Computed values

[PBE+D3] Al2 As1 Sb1 in R3m, v_As[0], supercell size: 28 atoms, reference: pure elements (remark: doubtful: it includes the strain energy of another functional's geometry): ΔEf = 3.97 eV
[r2SCAN] cubic Laves phase LaIr₂, v_La[0], supercell size: 24 atoms, chemical potential limit: Ir-rich (remark: doubtful: it includes the strain energy of another functional's geometry): ΔEf = 0.90 eV
[PBEsol] cubic calcium titanium oxide in Pm3̄m, v_O[0], supercell size: 40 atoms, reference: pure elements (remark: doubtful): ΔEf = 5.09 eV
[PBE] Cd2 Se1 Te1 in R3m, v_Te[0] (site 2 of 2), supercell size: 32 atoms, reference: pure elements: ΔEf = 2.27 eV
[r2SCAN] Al3 As2 P1 in I4̄m2, As_Al[0] (next to 4 As), supercell size: 30 atoms, reference: pure elements: ΔEf = 2.79 eV
[PBEsol] C1 N2 Zr3 in P3̄m1, v_Zr[0] (site 3 of 3), supercell size: 36 atoms, reference: pure elements: ΔEf = 3.97 eV
[r²SCAN+rVV10] Si4 Ta2 Ti1 W1 in Pmm2, Ta_Ti[0], supercell size: 32 atoms, reference: pure elements (remark: doubtful: it includes the strain energy of another functional's geometry): ΔEf = 0.49 eV
[MACE-MPA-0 (machine-learned potential)] W3MoS2Se6 in Cm, neutral Se-on-S antisite (site 2 of 2), 24-atom cell, from the pure elements (remark: doubtful: it includes the strain energy of another functional's geometry): ΔEf = 0.44 eV